Simulation summary

rhombohedral Al2AsSb in R3m was studied in PBE+D3(BJ), where its calculated smallest direct gap equals 0.512 eV.
When unstrained SiC (4H, P63mc) is measured, the hole mass is 1 m_e (density-of-states). 8H-SiC in P63mc (-4.5% uniaxial strain along [0001]) was studied in DFT (r2SCAN), where its hole mass (harmonic mean over directions) equals 0.519 m_e, its energy relative to the unstrained cell equals 39.19 meV/atom and its uniaxial stress, positive in tension equals -27.43 GPa.
Within DFT-PBEsol, W2C in Pbcn (+1.6% uniaxial strain along [001]) is found to have a longest distance from W to its first shell of neighbours of 2.115 Å and a mean transverse strain of -0.455 %.
Within DFT-PBE, trigonal Al3N2P in P3m1 is found to have a density of states within about 0.2 eV of the Fermi level of 0.112 states/eV per atom, a shear modulus (Hill average) of 60.73 GPa, a Young's modulus (Hill average) of 156.7 GPa, an elastic constant C11 of 198.1 GPa, an elastic constant C12 of 62.09 GPa and an elastic constant C13 of 80.88 GPa.
SnGeSi2Se8 in P3 was studied in DFT-PBE, where its density of states within about 0.4 eV of the Fermi level equals 0.332 states/eV per atom.
Within DFT (r2SCAN), hexagonal indium aluminum sulfide (InAlS3) in P63/mmc (remark: doubtful: it includes the strain energy of another functional's geometry) is found to have a formation energy of -0.92 eV per atom.
Within hybrid DFT (HSE06), hexagonal Al2NP in P-6m2 is found to have a calculated band gap of 1.18 eV.
Within DFT-PBEsol, orthorhombic SrTaP2Cl in Ima2 (ε_biax = +3.6% in the (001) plane, all other strains zero) is found to have an energy relative to the unstrained cell of 32.21 meV/atom and a mean in-plane stress, positive in tension of 5.864 GPa.
orthorhombic tungsten titanium oxide (WTiO4) in Cmmm (ε_biax = +2% in the (010) plane, all other strains zero) was studied in DFT-PBE, where its mean distance to the nearest neighbour equals 2.019 Å, its shortest distance from O to its first shell of neighbours equals 2.003 Å and its longest distance from O to its first shell of neighbours equals 2.040 Å.
Experiment gives TiP (hexagonal, P63/mmc) a formation enthalpy of -283 kJ/mol, or -1.47 eV/atom (298 K). Within DFT-PBEsol, TiP in Fm-3m (started as rocksalt) is found to have a formation energy of -1.18 eV per atom.
Within MACE-MPA-0 (machine-learned potential), tetragonal strontium hafnium titanium oxide (Sr2HfTiO6) in P4/m (remark: without LO-TO splitting) is found to have a highest zone-center phonon of 771 cm⁻¹.
triclinic SnGeS3Se in P1 (biaxial ε∥ = +1.5%, (001) plane) was studied in rSCAN, where its electron effective mass equals 0.39 electron masses.